DFT results

PET-OMat-S (machine-learned potential) predicts that TaRuNiCu (space group Pmmm, #47) has a modulus of rigidity (Hill average) of 100.4 GPa, an isotropic Young's modulus in the Voigt–Reuss–Hill (VRH) scheme of 261.2 GPa, a Poisson's ratio (Hill) of 0.300, a longitudinal sound speed in the polycrystalline material of 5.320 km/s, a shear sound speed (polycrystalline) of 2.841 km/s and a θD from the mean sound velocity of 396.9 K.
PET-OMat-S+D3(BJ) (machine-learned potential) predicts that Bi4S4ICl3 (space group P3m1, #156) has a modulus of rigidity (Hill average) of 10.56 GPa, an isotropic Young's modulus in the Voigt–Reuss–Hill (VRH) scheme of 26.89 GPa, an elastic stiffness coefficient c11 of 59.18 GPa, an elastic stiffness coefficient c12 of 20.33 GPa, an elastic stiffness coefficient c13 of 9.80 GPa and an elastic stiffness coefficient c33 of 17.09 GPa.
PET-OMAD-S (machine-learned potential) gives CaAlSi (space group Imma, #74) a modulus of rigidity (Hill average) of 41.45 GPa, an isotropic Young's modulus in the Voigt–Reuss–Hill (VRH) scheme of 102.2 GPa, a Poisson's ratio (Hill) of 0.233, a longitudinal sound speed in the polycrystalline material of 6.557 km/s, a shear sound speed (polycrystalline) of 3.868 km/s and a θD from the mean sound velocity of 478.1 K.
PET-OMAD-S (machine-learned potential) predicts that SrCaBi2B2S8 (space group Cm, #8) (remark: doubtful: it relaxed to a cell whose proportions differ from the given one's by over 8%) has a modulus of rigidity (Hill average) of 13.26 GPa, an isotropic Young's modulus in the Voigt–Reuss–Hill (VRH) scheme of 32.97 GPa, a maximum zone-centre phonon frequency ω_max of the modelled cell of 896.4 cm-1, a mixing enthalpy with respect to C2/m SrBiBS4 and C2/m CaBiBS4 of 6.100 meV/atom, a Poisson's ratio (Hill) of 0.243 and a longitudinal sound speed in the polycrystalline material of 2.984 km/s.
PET-OMat-S (machine-learned potential) gives Rb2MgThSe4 (space group P2/m, #10) a modulus of rigidity (Hill average) of 17.17 GPa, an isotropic Young's modulus in the Voigt–Reuss–Hill (VRH) scheme of 43.88 GPa, a Poisson's ratio (Hill) of 0.278, a longitudinal sound speed in the polycrystalline material of 3.366 km/s, a shear sound speed (polycrystalline) of 1.866 km/s and a θD from the mean sound velocity of 196.4 K.
MACE-MPA-0 (machine-learned potential) predicts that CuInSiSe4 (space group I-4, #82) has a modulus of rigidity (Hill average) of 15.95 GPa, an isotropic Young's modulus in the Voigt–Reuss–Hill (VRH) scheme of 41.08 GPa, an elastic stiffness coefficient c11 of 48.46 GPa, an elastic stiffness coefficient c12 of 17.62 GPa, an elastic stiffness coefficient c13 of 28.60 GPa and an elastic stiffness coefficient c33 of 44.74 GPa.
PET-OMAD-S (machine-learned potential) gives ZrTi2Ru3 (space group P4/mmm) a modulus of rigidity (Hill average) of 88.18 GPa, an isotropic Young's modulus in the Voigt–Reuss–Hill (VRH) scheme of 230.2 GPa, an elastic stiffness coefficient c11 of 360.8 GPa, an elastic stiffness coefficient c12 of 99.68 GPa, an elastic stiffness coefficient c13 of 121.7 GPa and an elastic stiffness coefficient c33 of 363.9 GPa.
PET-MAD-S 1.6 (machine-learned potential) gives Sb3AlN3As (space group Pm, #6) a modulus of rigidity (Hill average) of 15.72 GPa, an isotropic Young's modulus in the Voigt–Reuss–Hill (VRH) scheme of 42.12 GPa, a Poisson's ratio (Hill) of 0.340, a longitudinal sound speed in the polycrystalline material of 3.443 km/s, a shear sound speed (polycrystalline) of 1.695 km/s and a θD from the mean sound velocity of 211.2 K.
PET-OMAD-S (machine-learned potential) gives Hg2SnSiAs4 (space group I-4, #82) a modulus of rigidity (Hill average) of 24.29 GPa, an isotropic Young's modulus in the Voigt–Reuss–Hill (VRH) scheme of 64.12 GPa, an elastic stiffness coefficient c11 of 82.03 GPa, an elastic stiffness coefficient c12 of 50.12 GPa, an elastic stiffness coefficient c13 of 48.35 GPa and an elastic stiffness coefficient c33 of 76.36 GPa.
GGA-PBEsol gives Ti3N4 (space group R-3m) a modulus of rigidity (Hill average) of 71.18 GPa, an isotropic Young's modulus in the Voigt–Reuss–Hill (VRH) scheme of 193.9 GPa, an elastic stiffness coefficient c11 of 401.9 GPa, an elastic stiffness coefficient c12 of 209.9 GPa, an elastic stiffness coefficient c13 of 151.3 GPa and an elastic stiffness coefficient c33 of 315.4 GPa.
MACE-MPA-0 (machine-learned potential) predicts that HfTi2C (space group Cmmm, #65) has a modulus of rigidity (Hill average) of 39.53 GPa, an isotropic Young's modulus in the Voigt–Reuss–Hill (VRH) scheme of 107.1 GPa, a Poisson's ratio (Hill) of 0.355, a longitudinal sound speed in the polycrystalline material of 4.795 km/s, a shear sound speed (polycrystalline) of 2.274 km/s and a θD from the mean sound velocity of 305.2 K.
PET-OMat-S (machine-learned potential) predicts that RbKO (space group F-43m) has a modulus of rigidity (Hill average) of 11.67 GPa, an isotropic Young's modulus in the Voigt–Reuss–Hill (VRH) scheme of 30.42 GPa, an elastic stiffness coefficient c11 of 63.82 GPa, an elastic stiffness coefficient c12 of 6.74 GPa, an elastic stiffness coefficient c44 of 5.77 GPa and a Poisson's ratio (Hill) of 0.303.
PET-MAD-S 1.6 (machine-learned potential) predicts that RbBe4As3 (space group P4/mmm, #123) has a modulus of rigidity (Hill average) of 38.54 GPa, an isotropic Young's modulus in the Voigt–Reuss–Hill (VRH) scheme of 92.23 GPa, an elastic stiffness coefficient c11 of 140.1 GPa, an elastic stiffness coefficient c12 of 5.16 GPa, an elastic stiffness coefficient c13 of 21.32 GPa and an elastic stiffness coefficient c33 of 86.22 GPa.
PET-OMat-S (machine-learned potential) gives Ga3Al2Bi3Sb2 (space group C2, #5) a modulus of rigidity (Hill average) of 23.97 GPa, an isotropic Young's modulus in the Voigt–Reuss–Hill (VRH) scheme of 59.84 GPa, a maximum zone-centre phonon frequency ω_max of the modelled cell of 280.9 cm-1, a mixing enthalpy with respect to C2 Ga3Al2Sb5 and C2 Ga3Al2Bi5 of 6.790 meV/atom, a Poisson's ratio (Hill) of 0.248 and a longitudinal sound speed in the polycrystalline material of 3.498 km/s.
PET-MAD-S 1.6 (machine-learned potential) gives LaRu2Ga3 (space group P6/mmm, #191) a modulus of rigidity (Hill average) of 50.42 GPa, an isotropic Young's modulus in the Voigt–Reuss–Hill (VRH) scheme of 132.0 GPa, an elastic stiffness coefficient c11 of 148.9 GPa, an elastic stiffness coefficient c12 of 73.95 GPa, an elastic stiffness coefficient c13 of 98.76 GPa and an elastic stiffness coefficient c33 of 239.9 GPa.
SevenNet-0 (machine-learned potential) gives kesterite Ag2ZnSiS4 a modulus of rigidity (Hill average) of 15.78 GPa, an isotropic Young's modulus in the Voigt–Reuss–Hill (VRH) scheme of 43.18 GPa, an elastic stiffness coefficient c11 of 73.70 GPa, an elastic stiffness coefficient c12 of 48.42 GPa, an elastic stiffness coefficient c13 of 46.53 GPa and an elastic stiffness coefficient c33 of 63.55 GPa.
GGA-PBEsol predicts that BaCuF4 (space group P4/mbm) has a modulus of rigidity (Hill average) of 21.69 GPa, an isotropic Young's modulus in the Voigt–Reuss–Hill (VRH) scheme of 58.10 GPa, a largest local magnetic moment (spin contribution) of 0.704 μ_B, a Poisson's ratio (Hill) of 0.340, a longitudinal sound speed in the polycrystalline material of 4.326 km/s and a shear sound speed (polycrystalline) of 2.132 km/s.
PET-MAD-S 1.6+D3(BJ) (machine-learned potential) predicts that CsK2Br3 (space group P-3m1, #164) has a modulus of rigidity (Hill average) of 7.85 GPa, an isotropic Young's modulus in the Voigt–Reuss–Hill (VRH) scheme of 19.99 GPa, an elastic stiffness coefficient c11 of 24.15 GPa, an elastic stiffness coefficient c12 of 7.10 GPa, an elastic stiffness coefficient c13 of 11.90 GPa and an elastic stiffness coefficient c33 of 22.03 GPa.
PET-MAD-S 1.6 (machine-learned potential) predicts that Au4Se4Br3F (space group P1, #1) has a modulus of rigidity (Hill average) of 7.12 GPa, an isotropic Young's modulus in the Voigt–Reuss–Hill (VRH) scheme of 18.18 GPa, a Poisson's ratio (Hill) of 0.276, a longitudinal sound speed in the polycrystalline material of 1.875 km/s, a shear sound speed (polycrystalline) of 1.043 km/s and a θD from the mean sound velocity of 112.8 K.
r²SCAN predicts that CaSWO6 (space group P3, #143) has a modulus of rigidity (Hill average) of 27.33 GPa, an isotropic Young's modulus in the Voigt–Reuss–Hill (VRH) scheme of 71.05 GPa, an elastic stiffness coefficient c11 of 114.0 GPa, an elastic stiffness coefficient c12 of 57.09 GPa and an elastic stiffness coefficient c13 of 39.80 GPa.
PET-OMAD-S (machine-learned potential) predicts that A15 Zr3Au (space group Pm-3n, #223) has a modulus of rigidity (Hill average) of 60.49 GPa, an isotropic Young's modulus in the Voigt–Reuss–Hill (VRH) scheme of 155.0 GPa, an elastic stiffness coefficient c11 of 221.4 GPa, an elastic stiffness coefficient c12 of 66.68 GPa, an elastic stiffness coefficient c44 of 51.26 GPa and a Poisson's ratio (Hill) of 0.281.
SevenNet-0 (machine-learned potential) predicts that Na2SiTeO6 (space group R3, #146) has a modulus of rigidity (Hill average) of 41.39 GPa, an isotropic Young's modulus in the Voigt–Reuss–Hill (VRH) scheme of 107.2 GPa, an elastic stiffness coefficient c11 of 224.9 GPa, an elastic stiffness coefficient c12 of 92.40 GPa, an elastic stiffness coefficient c13 of 29.82 GPa and an elastic stiffness coefficient c33 of 108.4 GPa.
LDA gives MgNbRuIr (space group F-43m, #216) a modulus of rigidity (Hill average) of 110.2 GPa, an isotropic Young's modulus in the Voigt–Reuss–Hill (VRH) scheme of 285.9 GPa, an elastic stiffness coefficient c11 of 372.2 GPa, an elastic stiffness coefficient c12 of 167.9 GPa, an elastic stiffness coefficient c44 of 115.8 GPa and a Poisson's ratio (Hill) of 0.298.
PET-OMat-S (machine-learned potential) gives Au4CuIn (space group C2/m, #12) a modulus of rigidity (Hill average) of 15.10 GPa, an isotropic Young's modulus in the Voigt–Reuss–Hill (VRH) scheme of 43.43 GPa, a Poisson's ratio (Hill) of 0.438, a longitudinal sound speed in the polycrystalline material of 3.013 km/s, a shear sound speed (polycrystalline) of 0.999 km/s and a θD from the mean sound velocity of 129.9 K.
PET-OMAD-S (machine-learned potential) predicts that CsAg3Br4 (space group Pm-3m) has a modulus of rigidity (Hill average) of 7.42 GPa, an isotropic Young's modulus in the Voigt–Reuss–Hill (VRH) scheme of 20.43 GPa, a maximum zone-centre phonon frequency ω_max of the modelled cell of 206.1 cm-1, a Poisson's ratio (Hill) of 0.377, a longitudinal sound speed in the polycrystalline material of 2.606 km/s and a shear sound speed (polycrystalline) of 1.159 km/s.
BLYP+U gives KHfF5 (space group Immm, #71) a modulus of rigidity (Hill average) of 12.07 GPa, an isotropic Young's modulus in the Voigt–Reuss–Hill (VRH) scheme of 31.30 GPa, a Poisson's ratio (Hill) of 0.296, a longitudinal sound speed in the polycrystalline material of 3.474 km/s and a shear sound speed (polycrystalline) of 1.870 km/s.
r²SCAN predicts that Cu3Sc3SeS5 (space group P31m, #157) has a modulus of rigidity (Hill average) of 7.01 GPa, an isotropic Young's modulus in the Voigt–Reuss–Hill (VRH) scheme of 20.30 GPa, an elastic stiffness coefficient c11 of 94.32 GPa, an elastic stiffness coefficient c12 of 59.44 GPa and an elastic stiffness coefficient c13 of 49.57 GPa.
HISS predicts that Ba2PbV6O18 (space group C222, #21) has a modulus of rigidity (Hill average) of 21.82 GPa, an isotropic Young's modulus in the Voigt–Reuss–Hill (VRH) scheme of 58.09 GPa, a maximum zone-centre phonon frequency ω_max of the modelled cell of 1073 cm-1, a Poisson's ratio (Hill) of 0.332, a longitudinal sound speed in the polycrystalline material of 4.472 km/s and a shear sound speed (polycrystalline) of 2.245 km/s.
SevenNet-0 (machine-learned potential) gives HfTiAl2 (space group P4/mmm, #123) a modulus of rigidity (Hill average) of 31.65 GPa, an isotropic Young's modulus in the Voigt–Reuss–Hill (VRH) scheme of 86.90 GPa, an elastic stiffness coefficient c11 of 134.2 GPa, an elastic stiffness coefficient c12 of 97.72 GPa, an elastic stiffness coefficient c13 of 103.4 GPa and an elastic stiffness coefficient c33 of 152.1 GPa.
PET-OMAD-S (machine-learned potential) predicts that KSnH (space group Ama2) has a modulus of rigidity (Hill average) of 9.67 GPa, an isotropic Young's modulus in the Voigt–Reuss–Hill (VRH) scheme of 23.82 GPa, a Poisson's ratio (Hill) of 0.232, a longitudinal sound speed in the polycrystalline material of 2.895 km/s, a shear sound speed (polycrystalline) of 1.710 km/s and a θD from the mean sound velocity of 189.0 K.
PET-MAD-S 1.6 (machine-learned potential) gives Ba2SrMg (space group P4/mmm, #123) a modulus of rigidity (Hill average) of 7.29 GPa, an isotropic Young's modulus in the Voigt–Reuss–Hill (VRH) scheme of 17.65 GPa, an elastic stiffness coefficient c11 of 19.31 GPa, an elastic stiffness coefficient c12 of 5.37 GPa, an elastic stiffness coefficient c13 of 7.61 GPa and an elastic stiffness coefficient c33 of 12.51 GPa.
PET-OMAD-S (machine-learned potential) predicts that diplatinum silicide (space group Fm-3m, #225) has a modulus of rigidity (Hill average) of 40.86 GPa, an isotropic Young's modulus in the Voigt–Reuss–Hill (VRH) scheme of 115.5 GPa, an elastic stiffness coefficient c11 of 257.0 GPa, an elastic stiffness coefficient c12 of 204.3 GPa, an elastic stiffness coefficient c44 of 54.84 GPa and a Poisson's ratio (Hill) of 0.413.